First-principles data

crystal & case & method & remark & C_Q(¹⁷O) [MHz] & electric field gradient asymmetry parameter \\
\hline
amorphous InGaZnO4 (cooled at 270 K/ps) & O atom (bonded to 1 In and 2 Ga at 1.86 to 2.22 Å), defect-free, quenched sample 7 & DFT-r2SCAN & such values missed their lab check; a learned potential made the glass & 5.57 & 0.21 \\